{"formula": "amorphous 2:3:1 indium-gallium-zinc oxide", "case": "Ga atom (bonded to 4 O at 1.80 to 2.02 Å), defect-free, quenched sample 6", "xc": "HSE06 on r²SCAN geometries", "remark": "such values missed their lab check; a learned potential made the glass", "⁷¹Ga NMR quadrupolar coupling parameter C_Q [MHz]": 35.9}
{"formula": "shorted metal/AlN/metal structure ((0001)-oriented wurtzite film, Ru(0001) electrodes)", "case": "8 cation planes thick, hcp Ru strained to fit the film, abrupt single-domain model, with 1 N added for each outermost cation at its top interface, at the bottom electrode", "xc": "RPBE on r²SCAN+rVV10 geometries", "remark": "the same calculation in r2SCAN+rVV10 missed its lab check; includes any change in the interface's bonding", "ferroelectric modulation of the electron barrier height (polarisation away from minus towards the electrode) [eV]": -0.11}
{"formula": "one Hf atom on free-standing monolayer 1T-TiS2 with two S vacancies, one in each face and as close as they can be", "xc": "RPBE on r²SCAN+rVV10 geometries", "remark": "the same calculation in r2SCAN+rVV10 missed its lab check; the empty opening is metastable", "saddle-point energy for permeation relative to the free atom [eV]": -5.08, "energy of the penetration transition state referenced to the adatom on the pristine sheet [eV]": 0.92}
{"formula": "aqueous conversion of [TaOF2(OH)2(H2O)]⁻ (distorted octahedral, singlet) to [TaOF2(OH)2]⁻ (square pyramidal, singlet)", "case": "balanced by liquid water", "xc": "r²SCAN-D4/SMD//B3LYP-D4 with no outer waters", "remark": "not checked against measurements", "ΔG°(25 °C) [kJ mol⁻¹]": 7.9}
{"formula": "Al(N(CH3)2)2(Me-amd) adsorbed on Al-terminated NiAl(100)", "case": "Me-amd: N,N'-dimethylacetamidinate", "xc": "r²SCAN+rVV10//rev-vdW-DF2", "remark": "the same calculation in rev-vdW-DF2 missed its lab check on binding energies", "adsorption free energy in the harmonic approximation at 200 °C and 10 Pa [eV]": -2.49, "adsorption free energy in the harmonic approximation at 300 °C and 10 Pa [eV]": -2.10, "adsorption free energy in the harmonic approximation at 400 °C and 10 Pa [eV]": -1.72}
{"formula": "amorphous In-Ga-Zn oxide (In:Ga:Zn = 1:3:2)", "case": "O atom (neighbours Zn at 1.89 Å (which has 3 O), Zn at 1.96 Å (4 O), Zn at 2.00 Å (4 O), Zn at 2.10 Å (4 O); 2.46 Å from the defect) at an O vacancy (charge +2; the missing O was bonded to 1 In, 1 Ga and 2 Zn; nearest metals Ga at 1.9 Å, Zn at 2.3 Å, Zn at 2.3 Å, In at 2.8 Å and Zn at 3.4 Å)", "xc": "r²SCAN with a full core hole", "remark": "such values missed their lab check; a learned potential made the glass", "O K-edge XANES onset shift (same atom, with defect minus without) [eV]": -0.08, "O K-edge XAS spectral centroid relative to that of the same atom in the absence of the defect [eV]": -0.42}
{"formula": "interstitial oxygen in low-density amorphous InGaZnO4 (5.53 g/cm³)", "xc": "HSE06", "remark": "a learned potential made the glass; not checked against measurements; it may sooner change its charge at most sites; a lower hop is often missed", "standard deviation over sites of the lowest single-hop barrier (charge 0, the O-O bond passes to another pair of O) [eV]": 0.21}
{"formula": "amorphous In-Zn oxide (In:Zn = 2:1)", "case": "O atom (bonded to 3 In and 1 Zn; 2.87 Å from the defect) at interstitial H (charge +1; as a hydroxyl; nearest metals Zn at 2.4 Å, Zn at 2.5 Å, Zn at 2.5 Å, In at 2.8 Å and Zn at 2.9 Å)", "xc": "HSE06 on r²SCAN geometries", "remark": "such values missed their lab check; a learned potential made the glass", "¹⁷O quadrupolar coupling constant C_Q [MHz]": -1.98}